Simulation summary

HfO2 in Pca21, Al on Hf's site next to a vacancy of O, charge 0, spin 1/2, on the O site with 4 Hf at a mean 2.18 Å, about C1 symmetry, nucleus: O with 3 Hf at 2.04 to 2.15 Å, 5.09 Å from the atom with the most spin | PBEsol on HSE06 geometries (remark: the electron may be partly the host's own) | isotropic ¹⁷O hyperfine coupling a -9.66 MHz | axial ¹⁷O hyperfine coupling b (A∥ = a + 2b) -1.88 MHz | quadrupole coupling eQVzz/h of ¹⁷O 1.85 MHz | net spin on the atom (in its Voronoi cell) 0.014 electrons
theta-Al2O3 in C2/m, Va_O-Mg_Al associate, charge 0, spin 1/2, on the O site with 3 Al at a mean 1.83 Å and the Al site with 6 O at a mean 1.93 Å, about C1 symmetry, nucleus: O with 3 Al at 1.80 to 1.95 Å and 1 Mg at 2.10 Å, 4.24 Å from the atom with the most spin | PBEsol on HSE06 geometries (remark: this charge is never the stable one) | isotropic ¹⁷O hyperfine coupling a -16.1 MHz | axial ¹⁷O hyperfine coupling b (A∥ = a + 2b) -2.33 MHz | quadrupole coupling eQVzz/h of ¹⁷O -2.05 MHz | net spin on the atom (in its Voronoi cell) 0.018 electrons
m-ZrO2, Mg_Zr-Hf_Zr associate, charge -1, spin 1/2, about C1 symmetry, nucleus: O with 3 Zr at 2.03 to 2.18 Å, 2.87 Å from the atom with the most spin | r²SCAN on HSE06 geometries (remark: this charge is never the stable one; in a test radical the isotropic part was over 25% off the all-electron value) | isotropic ¹⁷O hyperfine coupling a -6.89 MHz | axial ¹⁷O hyperfine coupling b (A∥ = a + 2b) -6.82 MHz